sapphire (Al2O3), Re at the Al position (Re_Al), overall spin moment 1 μB when the defect charge is +3, 2 μB when it is +2 | DD-r2SCAN + one-dimensional multiphonon theory with HSE06 coupling (remark: the carrier changes its orbital on the way; from an extrapolated curve; the repulsion is overstated; such values missed their lab check badly, and real capture can be far faster) | hole capture cross-section σp at 300 K via direct multiphonon emission, defect charge q = +2 before capture: 5.1e-22 cm²
gas-phase dissociative ionization e⁻ + La(OH)(OiPr)2 → La(OiPr)2⁺ + OH + 2 e⁻ | r2SCAN-D4//ωB97X-D3(BJ) (remark: not checked against measurements) | minimum energy thermochemically required for the reaction at 0 K: 9.64 eV